According to r2SCAN meta-GGA, scheelite-type SrMoO4 (I41/a) (at 600 K) has a phonon thermal conductivity along the a axis of 2.1 W m-1 K-1, a κ_L along b of 2.1 W m-1 K-1 and a lattice thermal conductivity along the c axis of 1.9 W m-1 K-1.